Calculated properties

| crystal | symmetry | functional | remark | result |
|---|---|---|---|---|
| Sc2SnO2 | I4/mmm, #139 | DFT-HSE06 | - | density of states within about 0.4 eV of the Fermi level 0.107 states/eV per atom |
| Ca2NbO3 | C2/m, #12 | HSEsol | doubtful: a missing or small moment may come from starting with too little spin, or none | density of states within about 0.4 eV of the Fermi level 0.192 states/eV per atom |
| LaScSb | P4/nmm, #129 | BEEF-vdW | - | density of states within about 0.4 eV of the Fermi level 1.290 states/eV per atom |
| Y2Hf2Ru3Ir | I4mm | DFT-r2SCAN | - | density of states within about 0.4 eV of the Fermi level 0.278 states/eV per atom; highest zone-centre vibration of the computed cell 223.3 cm⁻¹; energy of mixing from YHfIr2 and YHfRu2 in the P4/mmm structure -36.11 meV/atom |
| W3TaSi2C6 | P3m1, #156 | DFT-r2SCAN | - | density of states within about 0.4 eV of the Fermi level 0.446 states/eV per atom |
| ZrTi3Pd2 | Amm2, #38 | DFT-HSE06 | - | density of states within about 0.4 eV of the Fermi level 0.545 states/eV per atom; shear modulus (Hill average) 55.06 GPa; Young's modulus (Hill average) 146.6 GPa; highest zone-centre vibration of the computed cell 302.7 cm⁻¹; energy of mixing from Zr2Pd and Ti2Pd in the I4/mmm structure 32.60 meV/atom; Poisson's ratio (Hill average) 0.332 |
| AgSn4 | Ccce | optB88-vdW | - | density of states within about 0.4 eV of the Fermi level 0.477 states/eV per atom |
| ZnGePSb | Cm | SG4 | - | density of states within about 0.4 eV of the Fermi level 0.082 states/eV per atom |
| FePd2Pt | Fmmm | DFT-r2SCAN | - | density of states within about 0.4 eV of the Fermi level 0.770 states/eV per atom; spin polarisation near the Fermi level -35.08 %; highest zone-centre vibration of the computed cell 224.4 cm⁻¹; largest spin moment on one atom 3.527 μB |
| Sc2Ni8AlIn | Immm, #71 | vdW-DF3-opt1 | - | density of states within about 0.4 eV of the Fermi level 0.736 states/eV per atom; energy of mixing from ScNi4Al and ScNi4In in the Cmmm structure 0.560 meV/atom |
| alpha-Ti3C2Si | - | SCAN+rVV10 | - | density of states within about 0.4 eV of the Fermi level 0.294 states/eV per atom |
| RbTaF3 | Pm-3m, #221 | DFT-r2SCAN | doubtful: a missing or small moment may come from starting with too little spin, or none | density of states within about 0.4 eV of the Fermi level 0.936 states/eV per atom |